{"formula": "adsorbate-free Mo (110) facet", "case": "surface Mo atom (bonded to H and 10 Mo, and to Si of the adsorbate; 0.1 Å above the adsorbate-free surface's top heavy atom) beside reacted SiH2Cl2 (split into SiH2 (on Mo) and 2 × Cl (on Mo)), coverage 0.89 per nm²", "xc": "r2SCAN on r2SCAN+rVV10 geometries", "remark": "other products may be lower", "Mo Bader charge (ground state) [e]": 0.22, "Q_Bader of Mo (final state, incl. core-hole charge) [e]": -0.27}